Task: estimate the transition-state theory on optB88-vdW//r²SCAN+rVV10 result for the reaction C2H2N3* + H2 → triazole + H* at a full inhibitor layer of 1,2,4-triazole (bound by triazole + OH* → C2H2N3* + H2O; 3.4 per nm²) on amorphous SiO2 with 4.1 OH per 100 Å² of surface (1.45 nm² periodic slab, gas held at 10 Pa) (remark: r2SCAN+rVV10 missed its lab check on layers' densities and losses; one patch of a glass that a learned potential made; the slab has a lower form).
Answer: activation energy of the reaction from the adsorbed state, from the local Arrhenius slope at 250 °C 1.44 eV, log k (base 10, k in s⁻¹) for the surface reaction from the adsorbed state at 250 °C -3.3, log10 of the rate constant of the reverse reaction in s⁻¹ at 250 °C 0.0, Arrhenius activation energy for product desorption into the gas phase at 250 °C 0.71 eV, log10 of the rate coefficient for desorption of the gaseous product in s⁻¹ at 250 °C 9.5 and log10 of the reaction probability per impingement at T = 250 °C -16.0